{"formula": "trigonal BaAgInF6", "sg": "P312, no. 149", "xc": "r²SCAN shifted to the HSE06 gap", "refractive index at 589 nm (E ⊥ c)": 1.49, "n_c(589 nm)": 1.48}
{"formula": "CaMgAu2Zn2", "sg": "P-3m1", "xc": "r²SCAN", "Ca 3d projected DOS at the Fermi level (states/eV per Ca atom)": 0.42, "Au 5d projected DOS at the Fermi level (states/eV per Au atom)": 0.051, "Zn 3d projected DOS at the Fermi level (states/eV per Zn atom)": 0.005}
{"formula": "tetragonal La2Pd3CuSb4", "sg": "P-4m2, no. 115", "xc": "r²SCAN", "mean atomic volume [Å³/atom]": 22.7}
{"formula": "cubic ScFe4Al", "sg": "F-43m, no. 216", "xc": "r²SCAN + SOC", "orbital moment of Sc for a-axis magnetisation [Bohr magnetons]": -0.003, "orbital moment of Fe for a-axis magnetisation [Bohr magnetons]": 0.038}
{"formula": "triclinic Ca2TiWO6", "sg": "P-1, no. 2", "xc": "HSE06", "calculated band-gap energy [eV]": 0.27}
{"formula": "tetragonal FeRh5Zn4", "sg": "P4/mmm, no. 123", "xc": "r²SCAN", "unscreened Drude plasma frequency ħω_p [eV]": 5.84, "lowest of the three principal unscreened plasma energies [eV]": 4.39, "position of the lowest plasmon resonance [eV]": 19.17, "LSPR quality factor −ε′/ε″ (λ = 633 nm)": 0.00, "solar-weighted absorptance of an optically thick sample [%]": 38, "daylight transmittance of a 10 nm film [%]": 24}
{"formula": "CoRu2O6", "sg": "Cmmm", "xc": "r²SCAN+U", "heat of formation [eV/atom]": -1.23}
{"formula": "NaFeP2O6F2", "sg": "P21/c", "xc": "r²SCAN+U", "K_0 [GPa]": 56}
{"formula": "orthorhombic AgInTeS4", "sg": "Imma, no. 74", "xc": "r²SCAN", "first-order pressure coefficient of the electronic gap [meV/GPa]": -3.3, "calculated derivative of the band gap with respect to ln V [eV]": 0.21, "calculated slope of the minimum direct gap vs. ln(V/V_0) [eV]": -0.18, "modulus of hydrostatic compression [GPa]": 64.6}
{"formula": "orthorhombic potassium manganate (K2MnO4)", "sg": "Pnma, no. 62", "xc": "HSE06", "magnitude of the largest Mn magnetic moment within atomic spheres [Bohr magnetons]": 0.81}
{"formula": "monoclinic MnC6N2H4Br2", "sg": "P21, no. 4", "xc": "r²SCAN+rVV10", "m*_DOS,h [m0]": 5.8, "effective density of states in the valence band at 300 K [cm⁻³]": 3.5e+20, "energy separation to the next valence band of the same spin [eV]": 0.00}
{"formula": "tetragonal YTi2Si2", "sg": "I4/mmm, no. 139", "xc": "r²SCAN", "K_0 [GPa]": 112}
{"formula": "orthorhombic FeNi3", "sg": "Pnma, no. 62", "xc": "r²SCAN", "density of states at the Fermi level [per eV per atom]": 0.77}
{"formula": "orthorhombic Sr2ScInSe5", "sg": "Cmc21, no. 36", "xc": "r²SCAN+rVV10", "heat of formation [eV/atom]": -1.81}
{"formula": "beta-Y2NCl3", "xc": "r²SCAN", "effective mass of electrons [m0]": 1.80}
{"formula": "monoclinic La2IrAuGa", "sg": "P21/m, no. 11", "xc": "r²SCAN", "La 5d PDOS per atom integrated over occupied states": 2.1, "centre of gravity of the occupied La 5d states with respect to the Fermi energy [eV]": -2.49, "La 4f PDOS per atom integrated over occupied states": 0.2, "centre of gravity of the occupied La 4f states with respect to the Fermi energy [eV]": -2.02, "Ir 5d PDOS per atom integrated over occupied states": 8.0, "centre of gravity of the occupied Ir 5d states with respect to the Fermi energy [eV]": -2.67}